tetragonal S4 V1 Zr1 (I$\bar{4}$, #82) by r²SCAN -> computed band gap 0.18 eV
monoclinic Ag2 Cr2 S6 Sn1 (C2, #5) by r²SCAN -> hole mass (harmonic mean over directions) 1.346 m_e, largest spin moment on one atom 3.019 μB, energy relative to the C2/m order with 67% unlike pairs -0.501 meV/atom